Calculated properties

1. amorphous InGaZnO4 (cooled at 3 K/ps), Zn atom (bonded to 4 O; 3.79 Å from the defect) at an O vacancy holding one H (charge -1; as H on metal; the missing O was bonded to 1 In and 2 Ga; nearest metals Ga at 1.6 Å, In at 1.6 Å, Ga at 2.2 Å, In at 3.1 Å and Ga at 3.6 Å): LAK on r²SCAN geometries (remark: such values missed their lab check; a learned potential made the glass; metals trap two of the electrons, and in HSE06 such forms are almost never as stable as charge +1) quadrupole coupling C_Q of ⁶⁷Zn 24.5 MHz